First-principles data

MACE-MPA-0 (machine-learned potential) gives MoRh2Cu (I4/mmm) a bulk modulus B0 of 242 GPa.
PBEsol gives monoclinic Ba2SrCaTe4 (P2/m, monoclinic) a bulk modulus B0 of 35 GPa.
PBEsol predicts that rhombohedral Cs3Rb2CuBi2 (R-3m, rhombohedral) has a bulk modulus B0 of 13 GPa.
PET-MAD-S 1.6 (machine-learned potential) gives PbHgSSe (P3m1) a bulk modulus B0 of 43 GPa.